Calculated properties

[PBE] Co4 F3 Li3 O4 (I4/mmm), +1% biaxial strain in the (001) plane: εzz (z normal to the (001) plane) = -0.928 %
[LDA] Fe2 Ge1 Ni4 Si1 (P4/mmm), -1% biaxial strain in the (001) plane: εzz (z normal to the (001) plane) = 1.243 %